Within DFT-r2SCAN, an O atom (bonded to 1 In, 2 Ga and 1 Zn; 2.88 Å from the defect) at interstitial H (charge -1; as a hydroxyl; nearest metals Ga at 2.2 Å, Ga at 2.3 Å, Ga at 2.6 Å, Zn at 2.7 Å and Ga at 2.8 Å) in amorphous InGaZnO4 cooled from the melt at 270 K/ps (remark: such values missed their lab check; a learned potential made the glass; metals trap two of the electrons, and in HSE06 such forms are almost never as stable as charge +1; includes a lasting rearrangement of the glass) is found to have a ¹⁷O NMR quadrupolar coupling parameter C_Q of -3.44 MHz and an electric field gradient asymmetry parameter of 0.67.